DFT results

r2SCAN gives hexagonal VNbLi₂Se₄ [P-6m2] a hole effective mass (harmonic mean over directions) of 0.938 m0.